{"compound": "MnRbSb", "space_group": "No. 129", "system": "Zn_Mn defect, at a (001) biaxial strain of -1.5% (ordered structure's axes), site fraction 1/8", "method": "DFT-PBEsol", "unit-cell parameter a [Å]": 4.497, "c-axis length [Å]": 8.712, "avg. dopant–NN distance (4 neighbors) [Å]": 2.736, "volume change per atom [%]": -0.113}
{"compound": "R8 Si", "space_group": "R-3", "method": "GFN1-xTB (tight binding)", "calculated electronic gap between occupied and empty levels [eV]": 0.018}